Calculated properties

Formula & Case & Functional & Remark & Segregation energy at the most stable site, relative to an interstitial site in bulk NiSi (negative = favourable) [eV] \\
\hline
(111) twin boundary of MnP-structure NiSi doped with C on an interstitial site & solute coverage of one atom per 1.14 nm² & RPBE & not checked against measurements & -1.47 \\